DFT results

4H-SiC (P63mc), interstitial Rh, 4H polytype, charge 0, spin 1/2, about C1 symmetry, nucleus: C with 3 Si at 1.77 to 1.97 Å and 1 Rh at 1.96 Å, with the most spin | DD-PBE0 on HSE06 geometries | A_iso(¹³C): 51.0 MHz | ¹³C anisotropic hyperfine parameter b (A∥ = a + 2b): 37.4 MHz | Voronoi atomic spin population ρ: 0.396 electrons